DFT results

1. baddeleyite-type HfO2, complex of sulfur incorporated on the oxygen sublattice and tungsten incorporated on the hafnium sublattice (S_O–W_Hf), charge 0, spin 1, on the O site with 3 Hf at a mean 2.08 Å, about C1 symmetry, nucleus: Hf with 7 O at 2.04 to 2.25 Å, 3.34 Å from the atom with the most spin: HSE06 (remark: hardly checked against measurements for such a metal; the isotropic part lacks core polarization) principal ¹⁷⁷Hf hyperfine value (smallest in size) 8.19 MHz, principal ¹⁷⁷Hf hyperfine value (middle in size) 8.74 MHz, principal ¹⁷⁷Hf hyperfine value (largest in size) 9.21 MHz